Simulation summary

Formula & Space group & Case & Theory & Remark & Formation energy [eV] \\
\hline
CdZrF6 & Fm-3m & neutral F interstitial, 32-atom cell, from the pure elements & SevenNet-0 (machine-learned potential) & - & 0.8 \\
Ba$_3$As$_2$P & #189 & neutral H$_{i}$, 36-atom host supercell, chemical potentials taken from the elemental phases & rev-vdW-DF2 & doubtful: it includes the strain energy of another functional's geometry & 0.4 \\
InGa5Al2N8 & P3m1 & neutral Al interstitial, 48-atom cell, from the pure elements & r2SCAN meta-GGA & - & 5.5 \\
lithium barium tantalum oxide (LiBa$_3$Ta$_2$O$_9$) & #164 & neutral B$_{i}$, 30-atom host supercell, chemical potentials taken from the elemental phases & r2SCAN meta-GGA & - & -4.3 \\
intermetallic PdIn & #191 & neutral He$_{i}$, In-rich case, periodic cell with 36 atoms & SOGGA & doubtful: it includes the strain energy of another functional's geometry & 0.5 \\
Pb$_6$S$_4$SeTe & #8 & neutral V$_{Pb}$ (next to 1 S, 2 Se and 2 Te), 36-atom host supercell, chemical potentials taken from the elemental phases & DFT-LDA & doubtful: it includes the strain energy of another functional's geometry & 2.2 \\
gold copper gallium telluride (AuCu$_2$GaTe$_4$) & #121 & neutral Au$_{i}$, 32-atom host supercell, chemical potentials taken from the elemental phases & MACE-MPA-0 (machine-learned potential) & - & 0.3 \\
LaPd8Cu4 & C2/m & neutral Pd interstitial, 26-atom cell, from the pure elements & PET-OMat-S (machine-learned potential) & - & 2.1 \\